Calculated properties

Ta2VO6 [C2/m] | HSE06 | shortest distance between two atoms 1.814 Å